Calculated properties

When Ir on Ge's site in amorphous GeO2 is calculated with HSE (remark: this method failed its lab check; a learned potential made the glass), the standard deviation over sites of the transition level above valence band (+1/0) is 0.35 eV, the standard deviation over sites of the transition level above valence band (0/-1) is 0.39 eV and the standard deviation over sites of the transition level above valence band (-1/-2) is 0.61 eV.
We ran r²SCAN+rVV10 on a-La0.61Al0.39O1.186N0.209 (remark: a learned potential made the glass; this method failed its lab check; its conductivities tend to be low) and found that its Allen-Feldman thermal conductivity at 300 K is 0.750 W/(m K) and its thermal diffusivity at 300 K is 0.357 mm²/s.
We ran r²SCAN+rVV10 on a-(SiO2)0.42(TiO2)0.32(GeO2)0.26 (remark: a learned potential made the glass; this method failed its lab check; its conductivities tend to be low) and found that its Allen-Feldman thermal conductivity at 300 K is 0.794 W/(m K) and its thermal diffusivity at 300 K is 0.408 mm²/s.
When amorphous In67Al33 oxide is calculated with r²SCAN+rVV10 (remark: a learned potential made the glass), the electronic dielectric constant is 3.91 and the static dielectric constant is 14.1.